Formula & Symmetry & Theory & Magnetic moment [μB per atom] \\
\hline
KSrLaF6 & Imm2 & r²SCAN & 0.00 \\